chromium gallium carbide (R-3m, #166), V_Cr (q = 0), 28-atom supercell by PBEsol+DMFT => largest long-lived d-shell local moment in the paramagnetic state 0.713 μB, largest instantaneous d-shell magnetic moment 2.046 μB
(100)-oriented ZrTiAs surface (I4/mmm, #139), 5.6 Å thick film by HISS => calculated band-gap energy 0.00 eV